We ran PBEsol on r²SCAN geometries on an extra Al atom in borosilicate glass with four B to 15 Si (charge 0, mean over cells) (remark: not checked against measurements; the glass is a bond-switching model; a lower path may be missing) and found that its barrier to diffuse 10 Å from its lowest-energy site is 1.88 eV.
We ran HSE06 on r²SCAN geometries on an extra K atom in amorphous In2O3 (charge +1, mean over cells) (remark: not checked against measurements; a learned potential made the glass) and found that its barrier to diffuse 10 Å from its lowest-energy site is 2.95 eV.
When an extra aluminum atom in a low-density model of amorphous SiO2 (charge +1, mean over cells) is calculated with r²SCAN+rVV10 on r²SCAN geometries (remark: not checked against measurements; the glass is a bond-switching model; an electronic state is unsure), the barrier to diffuse 10 Å from its lowest-energy site is 2.44 eV.
When an interstitial Ga in p-OSG (SiCOH), CH3/Si = 2/3 (charge +1, mean over cells) is calculated with PBEsol on r²SCAN geometries (remark: not checked against measurements; the glass is a bond-switching model), the barrier to diffuse 10 Å from its lowest-energy site is 0.50 eV.
We ran PBEsol on r²SCAN geometries on a-C:H (36% H) containing one added Ru atom (charge 0, mean over cells) (remark: not checked against measurements; the glass is a bond-switching model; a saddle is unconfirmed) and found that its barrier to diffuse 10 Å from its lowest-energy site is 3.62 eV.
When interstitial Cu in amorphous CaMgSi2O6 (charge +1, mean over cells) is calculated with HSE06 on r²SCAN geometries (remark: not checked against measurements; a learned potential made the glass), the barrier to diffuse 10 Å from its lowest-energy site is 1.45 eV.
When Ru interstitial in amorphous SiOCN with an H content of 11% (charge 0, mean over cells) is calculated with r2SCAN meta-GGA (remark: not checked against measurements; the glass is a bond-switching model; an electronic state is unsure; a lower path may be missing), the barrier to diffuse 10 Å from its lowest-energy site is 2.91 eV.
When interstitial Y in amorphous Si3N4 (charge +1, mean over cells) is calculated with r²SCAN+rVV10 on r²SCAN geometries (remark: not checked against measurements; a learned potential made the glass; the guest binds to a flaw of the glass in some cells; a lower path may be missing), the barrier to diffuse 10 Å from its lowest-energy site is 5.93 eV.
We ran r²SCAN+rVV10 on r²SCAN geometries on interstitial Ba in amorphous Al2O3 (charge +2, mean over cells) (remark: not checked against measurements; a learned potential made the glass; a lower path may be missing) and found that its barrier to diffuse 10 Å from its lowest-energy site is 5.61 eV.
We ran PBEsol on r²SCAN geometries on an extra Cs atom in amorphous SiO2 (charge +1, mean over cells) (remark: the same calculation in r2SCAN missed its lab check; a learned potential made the glass) and found that its barrier to diffuse 10 Å from its lowest-energy site is 1.62 eV.
When interstitial Bi in amorphous Si3N4 (charge +1, mean over cells) is calculated with r2SCAN meta-GGA (remark: not checked against measurements; a learned potential made the glass; the guest binds to a flaw of the glass in some cells; a lower path may be missing), the barrier to diffuse 10 Å from its lowest-energy site is 5.62 eV.
When interstitial Sn in amorphous InGaZnO4 (charge +4, mean over cells) is calculated with r2SCAN meta-GGA (remark: not checked against measurements; a learned potential made the glass; a lower path may be missing), the barrier to diffuse 10 Å from its lowest-energy site is 3.75 eV.
We ran r2SCAN meta-GGA on interstitial K in amorphous Si4O5N2 (charge +1, mean over cells) (remark: not checked against measurements; a learned potential made the glass) and found that its barrier to diffuse 10 Å from its lowest-energy site is 1.95 eV.
We ran r²SCAN+rVV10 on r²SCAN geometries on an interstitial Li in OSG (SiCOH) (a quarter of bridging linkages CH2) (charge +1, mean over cells) (remark: not checked against measurements; the glass is a bond-switching model) and found that its barrier to diffuse 10 Å from its lowest-energy site is 0.66 eV.
We ran DD-PBE0 on r²SCAN geometries on interstitial Al in amorphous CaMgSi2O6 (charge +3, mean over cells) (remark: not checked against measurements; a learned potential made the glass; a lower path may be missing) and found that its barrier to diffuse 10 Å from its lowest-energy site is 4.12 eV.
We ran HSE06 on r²SCAN geometries on an interstitial Cs in OSG (SiCOH) (a quarter of bridging linkages CH2) (charge +1, mean over cells) (remark: not checked against measurements; the glass is a bond-switching model; a lower path may be missing) and found that its barrier to diffuse 10 Å from its lowest-energy site is 1.55 eV.
When an interstitial copper impurity in amorphous hydrogenated silicon-rich nitride (SiN:H, 13% H) (charge +1, mean over cells) is calculated with r2SCAN meta-GGA (remark: not checked against measurements; the glass is a bond-switching model), the barrier to diffuse 10 Å from its lowest-energy site is 2.01 eV.
We ran PBEsol on r²SCAN geometries on interstitial Cu in amorphous LaAlO3 (charge 0, mean over cells) (remark: not checked against measurements; a learned potential made the glass; charge or spin leaves the guest in some cells) and found that its barrier to diffuse 10 Å from its lowest-energy site is 1.49 eV.
We ran r2SCAN meta-GGA on an extra Cu atom in amorphous SiO2 with one OH group to six Si (charge 0, mean over cells) (remark: not checked against measurements; the glass is a bond-switching model; a lower path may be missing) and found that its barrier to diffuse 10 Å from its lowest-energy site is 1.69 eV.
When interstitial In in amorphous InGaZnO4 (charge +3, mean over cells) is calculated with HSE06 on r²SCAN geometries (remark: not checked against measurements; a learned potential made the glass; a lower path may be missing), the barrier to diffuse 10 Å from its lowest-energy site is 3.00 eV.
When an extra Co atom in hydrogenated amorphous silicon carbonitride (SiCN:H) with 39% H (charge +1, mean over cells) is calculated with r²SCAN+rVV10 on r²SCAN geometries (remark: not checked against measurements; the glass is a bond-switching model), the barrier to diffuse 10 Å from its lowest-energy site is 1.63 eV.
When an extra Cu atom in amorphous SiOₓ with x = 1.75 (charge 0, mean over cells) is calculated with r2SCAN meta-GGA (remark: not checked against measurements; the glass is a bond-switching model), the barrier to diffuse 10 Å from its lowest-energy site is 0.75 eV.
We ran PBEsol on r²SCAN geometries on interstitial Mn in amorphous SiO2 (charge +1, mean over cells) (remark: the same calculation in r2SCAN missed its lab check; a learned potential made the glass; an electronic state is unsure) and found that its barrier to diffuse 10 Å from its lowest-energy site is 0.52 eV.
When interstitial Rb in amorphous InGaZnO4 (charge +1, mean over cells) is calculated with r2SCAN meta-GGA (remark: not checked against measurements; a learned potential made the glass; a lower path may be missing), the barrier to diffuse 10 Å from its lowest-energy site is 3.72 eV.
We ran HSE06 on r²SCAN geometries on an extra Rh atom in amorphous Si3N4 (charge +1, mean over cells) (remark: not checked against measurements; a learned potential made the glass; the guest binds to a flaw of the glass in some cells; an electronic state is unsure; a lower path may be missing) and found that its barrier to diffuse 10 Å from its lowest-energy site is 3.78 eV.
When an extra Li atom in amorphous SiOCN with 11% H (charge 0, mean over cells) is calculated with HSE06 on r²SCAN geometries (remark: not checked against measurements; the glass is a bond-switching model; charge or spin leaves the guest in some cells), the barrier to diffuse 10 Å from its lowest-energy site is 1.32 eV.
We ran PBEsol on r²SCAN geometries on an extra Cu atom in amorphous AlN (charge +1, mean over cells) (remark: not checked against measurements; a learned potential made the glass; a lower path may be missing) and found that its barrier to diffuse 10 Å from its lowest-energy site is 2.50 eV.
When interstitial Ni in amorphous SiO2 (charge 0, mean over cells) is calculated with r²SCAN+rVV10 on r²SCAN geometries (remark: not checked against measurements; a learned potential made the glass), the barrier to diffuse 10 Å from its lowest-energy site is 1.30 eV.
When an extra Ru atom in amorphous La2Si2O7 (charge +2, mean over cells) is calculated with r²SCAN+rVV10 on r²SCAN geometries (remark: not checked against measurements; a learned potential made the glass), the barrier to diffuse 10 Å from its lowest-energy site is 2.81 eV.
We ran HSE06 on r²SCAN geometries on interstitial Pb in amorphous Al2O3 (charge +2, mean over cells) (remark: not checked against measurements; a learned potential made the glass; a lower path may be missing) and found that its barrier to diffuse 10 Å from its lowest-energy site is 4.47 eV.
We ran r2SCAN meta-GGA on interstitial Sc in amorphous SiO2 (charge +1, mean over cells) (remark: this method missed its lab check; a learned potential made the glass; an electronic state is unsure; a lower path may be missing) and found that its barrier to diffuse 10 Å from its lowest-energy site is 3.00 eV.
When one excess Pb atom in hydrogenated a-SiCN at 39 at.% H (charge 0, mean over cells) is calculated with r²SCAN+rVV10 on r²SCAN geometries (remark: not checked against measurements; the glass is a bond-switching model; a lower path may be missing; charge or spin leaves the guest in some cells; an electronic state is unsure), the barrier to diffuse 10 Å from its lowest-energy site is 2.92 eV.